Computed values

GeSiO4 [C2, monoclinic], -1.5% axial strain in the [001] direction; PBE+D3; cell volume per atom: 14.9 Å^3/atom